DFT results

GaTi$_4$C$_2$S in P$\bar{6}$m2, no. 187
functional: r2SCAN
volume per atom: 13.1 Å³ per atom

lead selenide Pb$_2$Se$_3$ in R$\bar{3}$m, no. 166
functional: LDA
volume per atom: 25.6 Å³ per atom

CaCuTeF in P4/nmm
functional: SCAN+rVV10
volume per atom: 18.5 Å³ per atom

MgLi2SiTe4 in I-42m
functional: HSE06
volume per atom: 30.2 Å³ per atom

magnesium zinc oxide Mg$_6$ZnO$_7$ in I4/mmm, no. 139
functional: SevenNet-0 (machine-learned potential)
volume per atom: 9.7 Å³ per atom

intermetallic MgTiCu$_4$ in F$\bar{4}$3m, no. 216
functional: r2SCAN
volume per atom: 13.5 Å³ per atom

orthorhombic MgCuO2 in Cmme, -3% strain applied along the [010] axis
functional: r2SCAN+D3(BJ)
volume per atom: 9.2 Å³ per atom

AlBN$_2$ in Pmc2$_1$, no. 26
functional: WC
volume per atom: 8.1 Å³ per atom

ZnIn2GeN4 in Pm
functional: r2SCAN
volume per atom: 13.6 Å³ per atom

LaThN2I in P21/m, at 3 GPa
functional: HISS+SOC
volume per atom: 24.5 Å³ per atom

Sr2OBr2 in Ibam
functional: SevenNet-l3i5+D3(BJ) (machine-learned potential)
volume per atom: 27.3 Å³ per atom

tin mercury lead sulfide Sn$_3$HgPb$_2$S$_6$ in P$\bar{3}$1m, no. 162
functional: HSE06
volume per atom: 24.9 Å³ per atom

tantalum titanium nitride TaTiN in P4/nmm, no. 129
functional: HISS+SOC
volume per atom: 12.4 Å³ per atom

intermetallic Ti$_5$Nb in P$\bar{6}$2m, no. 189
functional: PET-OMAD-S (machine-learned potential)
volume per atom: 16.9 Å³ per atom

intermetallic Mo$_3$Cu$_2$ in I4/mmm, no. 139
functional: r2SCAN
volume per atom: 14.1 Å³ per atom

BaSrAgBi in F-43m, at 2 GPa
functional: HSE06
volume per atom: 33.3 Å³ per atom

Ag$_3$AsSe$_4$ in P$\bar{4}$3m, no. 215
functional: r2SCAN
volume per atom: 26.2 Å³ per atom

intermetallic SrCd$_2$Ga$_2$ in I4/mmm, no. 139
functional: MACE-MPA-0 (machine-learned potential)
volume per atom: 24.3 Å³ per atom

Sr2CaNi3Si6 in C2/m
functional: MS-PBEl
volume per atom: 18.8 Å³ per atom

aluminum rhodium silicide AlRh$_2$Si in P4/mmm, no. 123
functional: r2SCAN
volume per atom: 13.1 Å³ per atom

intermetallic Hf$_4$Cr in I4/m, no. 87
functional: HSE06
volume per atom: 20.6 Å³ per atom

neodymium gold zinc silicide Nd$_2$AuZnSi$_2$ in P$\bar{6}$m2, no. 187
functional: SevenNet-0 (machine-learned potential)
volume per atom: 21.9 Å³ per atom

Al$_6$P$_5$As in Pmm2, no. 25
functional: GFN1-xTB (tight binding)
volume per atom: 21.5 Å³ per atom

intermetallic AuSn$_2$In in I4/mmm, no. 139
functional: mBEEF
volume per atom: 23.4 Å³ per atom